{"formula": "trigonal CdAlBiSe", "sg": "P3m1", "xc": "r2SCAN+D4", "ρ_calc [g/cm3]": 5.89}
{"formula": "YAlB4", "sg": "P6/mmm", "case": "(10-11) surface", "xc": "r²SCAN", "E_vac − EF [eV]": 3.42}